Computed values

With r2SCAN meta-GGA, we obtain for tetragonal ordered Hf$_{0.8}$Zr$_{0.2}$Ru [P4/mmm] a formation energy of -0.83 eV/atom.
Calculations on Pt2RhS6 [C2/m] with r2SCAN+rVV10 yield a formation energy of -0.41 eV/atom.